Q: What does r2SCAN+D3(BJ) give for CSe2 (space group P42/mnm, no. 136) (at 4.5 gigapascals) (remark: doubtful)?
A: The hole mass (harmonic mean over directions) is 0.477 m_e.

Task: estimate the DD-RSH-CAM result for O3-NaScO2 (space group R-3m, no. 166).
Answer: calculated band gap 7.66 eV

Q: What does r2SCAN-L give for Bi5As4S (space group Immm, no. 71)?
A: The density of states within about 0.2 eV of the Fermi level is 0.491 states/eV per atom.

Task: estimate the OFR2 result for BaRh2Sn (space group Pmmn, no. 59) (remark: doubtful: it includes the strain energy of another functional's geometry).
Answer: formation energy -0.41 eV/atom